According to DFT-r2SCAN, the H_i defect in zircon-type O4SiZr (C2h center carrying a charge of -1) has a mean distance from H to 2 Si neighbours (for the defect's H) of 1.613 Å and a net spin moment of 0 μB.